DFT results

Crystal, Case, Theory, Remark, Quadrupole coupling C_Q of ¹⁷O [MHz], Field-gradient asymmetry η
amorphous InGaZnO4, "O atom (bonded to 2 Ga and 1 Zn; 2.67 Å from the defect) at an O vacancy (charge +2; the missing O was bonded to 1 Ga and 2 Zn; nearest metals Zn at 2.3 Å, Zn at 3.0 Å, Ga at 3.4 Å, Zn at 3.5 Å and Ga at 3.6 Å)", DFT-r2SCAN, such values missed their lab check; a learned potential made the glass; includes a lasting rearrangement of the glass, 5.03, 0.52